First-principles data

formula & symmetry & case & theory & volume [Å³/atom] \\
\hline
monoclinic Cd$_{2}$MgSe$_{4}$Zn & No. 6 & at 1 GPa & optB88-vdW & 26.7 \\